Simulation summary

Within r2SCAN+rVV10, a 6-atom Ir cluster on bare monoclinic WO3(001) (lowest heaped or upright form) is found to have a shortest Ir-Ir distance in the cluster of 2.34 Å, a nearest-neighbour distance to surface O of 1.94 Å, an overall charge state of the cluster from Bader charge analysis of 1.86 e, a Hirshfeld net spin population N↑ − N↓ of the cluster of 1.0 μ_B and a cluster–substrate binding energy excluding the relaxation of the detached cluster (positive = bound) of 7.30 eV.